First-principles data

Compound & Space group & Case & Functional & a [Å] & Unit-cell edge length b [Å] & Lattice parameter c [Å] & ⟨d⟩ from the doped site to its 10 NNs [Å] & Atomic volume change ΔΩ/Ω_0 [%] \\
\hline
Ti4TaGe3 & C2/c & As substituting for Ge (next to 2 Ge and 8 Ti), 1 in 12 & r²SCAN & 11.25 & 9.986 & 5.172 & 2.654 & -0.069 \\